First-principles data

amorphous CaMgSi2O6, reaction Ca-O + H2O → Ca-OH + H-O of one molecule with one Ca-O bond, at one 2.45 Å bond picked for a low transition state and for a low product, with the attacked Ca bonded to 5 O, and the leaving O to 1 Si, 1 Mg and 1 Ca at angles of 98° and 137° to the bond, at the transition state | r2SCAN+rVV10 (remark: a learned potential made the glass; other bonds change too) | net Bader charge of the calcium atom under attack 1.62 e | Bader charge of the leaving oxygen -1.53 e | Bader charge of the oxygen from the molecule -1.42 e | net Bader charge on the transferring H 0.64 e